Simulation summary

Q: What does HSE06 (relaxed in HSE06) give for Cl on O's site in amorphous In-Ga-Zn oxide (In:Ga:Zn = 3:1:1) (at an O site originally bonded to In at 2.06 Å, In at 2.06 Å, In at 2.17 Å, Fermi level at the conduction band minimum, against ½Cl2 and ½O2) (remark: a learned potential made the glass; not checked against measurements; one site in one model)?
A: The energy of formation for charge state +1 is 0.94 eV.

Q: What does DD-r2SCAN give for cadmium replacing silicon in 4H-silicon carbide (global-minimum configuration found for each charge state) (remark: not checked against measurements)?
A: The P_min (q = 0), lowest principal value of the elastic dipole tensor P_ij (P > 0 for expansion) is 12.2 eV, the second-largest principal component of the elastic dipole tensor for charge state 0 (positive if the defect expands the lattice) is 12.2 eV and the largest principal value of the elastic dipole tensor in charge state 0 (positive for lattice expansion) is 20.8 eV.

Task: estimate the ωB97M-V//ωB97X-D3(BJ) result for the gas-phase DEA pathway from Sc(NH2)3 to the fragment anion NH2⁻ and its neutral counterpart Sc(NH2)2 (remark: not checked against measurements).
Answer: thermochemical threshold at 0 K 3.72 eV

Q: What does HSE06 give for Pd adatom on free-standing monolayer 2H-MoTe2 (remark: a hybrid suits the metal reservoir poorly; not checked against measurements)?
A: The E_form (neutral, fcc Pd reference) is 1.01 eV.

Task: estimate the r2SCAN+rVV10 result for atomic F adsorbed on chlorinated monoclinic HfO2(-111), with 2.3 terminal Cl and 6.9 bridging Cl per nm² (at an adsorbate coverage of 0.76 per square nanometre).
Answer: total Bader charge summed over the adsorbate atoms, net of nuclear charge -0.80 e, adsorption-induced vacuum level shift -0.15 eV and unsigned net spin moment of the adsorbate by Hirshfeld population analysis 0.00 Bohr magnetons

Task: estimate the TASK result for an O vacancy near the interface of amorphous Al2O3 on amorphous InGa3Zn2O8 (3.9 Å into the amorphous InGa3Zn2O8 from interface 2, at a site bonded to 2 Ga + 1 Zn) (remark: one site in one model; a lower structure may be missing; the same calculation in HSE06 missed its lab check).
Answer: trap energy E_T − E_V for the +2/0 transition, with respect to the a-InGa3Zn2O8 valence band 1.71 eV

Q: What does rev-vdW-DF2 on r2SCAN+rVV10 geometries give for W single atom on suspended monolayer h-BN containing a four-atom vacancy cluster (N + 3 nearest neighbours) (remark: the same calculation in r2SCAN+rVV10 missed its lab check)?
A: The binding energy at the global-minimum site with respect to the free atom, positive if bound is 11.46 eV, the relative energy of the permeation transition state (reference: isolated atom) is -11.53 eV, the energy of the most strongly bound site measured from the adatom state on the pristine sheet is -11.11 eV and the energy of the penetration transition state referenced to the adatom on the pristine sheet is -11.18 eV.

Q: What does PBE0-D3(BJ)/SMD//B3LYP-D4 give for the aqueous reaction [BF4]⁻ + H2O → HF + [BF3(OH)]⁻ (undissociated molecules at 1 mol/L in pure water, no explicit solvent) (remark: ωB97M-V favors borates' fluorination far too much, to judge by measurements; the continuum hydrates HF too weakly)?
A: The Gibbs free energy of reaction at 25 °C is 49.4 kJ/mol.

Q: What does CCSD(T)//ωB97X-D3(BJ) give for the gas-phase ion-pair formation e⁻ + BMe → B⁺ + CH3⁻ + e⁻ (remark: not checked against measurements)?
A: The thermochemical threshold at 0 K is 12.06 eV.

Q: What does r2SCAN+SOC + Boltzmann transport with a constant mean free path give for Sc3RuC4 [Immm, orthorhombic] (relaxed using the r2SCAN functional, a the shortest axis and c the longest) (remark: not checked against measurements; the lattice has imaginary phonons at 295 K in one or more functionals)?
A: The orbital contribution to the transverse MR ratio (3-axis avg., B·λ = 100 T·nm) is 1.1 %, the orbital contribution to the transverse MR ratio (3-axis avg., B·λ = 1000 T·nm) is 37 %, the orbital magnetoresistance with field parallel to current (average of three axes, B times mean free path = 100 T nm) is 0.36 % and the orbital magnetoresistance with field parallel to current (average of three axes, B times mean free path = 1000 T nm) is 7.0 %.

Q: What does detailed balance with unit sticking on r2SCAN+rVV10//rev-vdW-DF2 give for CH4 adsorbed on the Si-terminated (10-11) surface of hexagonal MoSi2 (remark: the same calculation in rev-vdW-DF2 missed its lab check on binding energies)?
A: The log10 of the desorption rate constant in s⁻¹ at 200 °C is 11.2, the log10 of the desorption rate constant in s⁻¹ at 300 °C is 11.3 and the log10 of the desorption rate constant in s⁻¹ at 400 °C is 11.3.

Q: What does transition-state theory on r2SCAN+rVV10 give for a single Ru adatom on two layers of pseudomorphic W on Mo(110) (remark: not checked against measurements; the added element's arrangement is assumed)?
A: The k_hop per path along the easiest direction (T = 25 °C) is 0.0036 s⁻¹, the k_hop per path along the easiest direction (T = 100 °C) is 3.2 s⁻¹, the k_hop per path along the easiest direction (T = 250 °C) is 7500 s⁻¹ and the k_hop per path along the easiest direction (T = 400 °C) is 550000 s⁻¹.

Task: estimate the TASK on r2SCAN+rVV10 geometries result for P-doped 2H-WS2 (P63/mmc) with 2.08% of S sites substituted (7.7×10²⁰ cm⁻³) (layered bulk, neutral dopants in a periodic supercell, undoped r2SCAN+rVV10 lattice parameters, without SOC) (remark: not checked against measurements).
Answer: hole Fermi energy measured down from the top of the valence band 0.412 eV and depth of the Fermi level below the CBM 1.696 eV

Q: What does optB88-vdW//rev-vdW-DF2 give for the splitting of adsorbed CN into adsorbed carbon and nitrogen atoms on the (111) surface of rhodium already carrying 6.0 nitrogen atoms per square nanometer (lateral cell area: 1.01 nm²) (remark: the same calculation in rev-vdW-DF2 missed its lab check on clean surfaces' barriers; the layer has a lower arrangement that the search missed)?
A: The activation barrier relative to the adsorbed reactant is 2.37 eV and the ΔE_a,app (covered − clean), with gas-phase reference states is 1.31 eV.

Task: estimate the PBE0-D3(BJ)//ωB97X-D3(BJ) result for the gas-phase dissociation InCl3(thf) → InCl3 + THF (thf: tetrahydrofuran) (remark: not checked against measurements).
Answer: bond dissociation energy D_0 1.11 eV

Task: estimate the r2SCAN+rVV10 result for polar orthorhombic (Pca21) Hf0.5Zr0.5O2 with Sc on 18.8% of the cation sites and compensating vacancies on 4.69% of the O sites (stress-free, one quasi-random Hf13Zr13Sc6O61 cell, single domain, axis 1 the long one and 3 along the polarization as counted from fluorite) (remark: the polar phase is strongly distorted; a more distorted form of the stress-free polar phase is lower; functionals disagree widely).
Answer: clamped-ion piezoelectric constant e33 0.45 C/m2 and ionic contribution to the piezoelectric coefficient e33 -0.34 C/m2